With r2SCAN, we obtain for CsSc4SbS4 in P-6m2, no. 187 an E_form of -1.8 eV per atom. Calculations on InAlO3 in C2/m, no. 12 with r2SCAN yield an E_form of -2.5 eV per atom. Calculations on Re4AsS8Br2 in P-1, no. 2 with r²SCAN+rVV10 yield an E_form of -0.6 eV per atom. Calculations on CoNi2 in Cmcm, no. 63 with r2SCAN yield an E_form of 0.0 eV per atom. Calculations on TiNi2Zn in Fm-3m, no. 225 with r2SCAN yield an E_form of -0.4 eV per atom. With r2SCAN, we obtain for Ta2ZnAl5 in P4/mmm, no. 123 an E_form of -0.3 eV per atom. With r2SCAN, we obtain for Cs2Co3CuAs4 in C222, no. 21 an E_form of -0.3 eV per atom. With r2SCAN, we obtain for LiAgSb in F-43m, no. 216 an E_form of -0.3 eV per atom.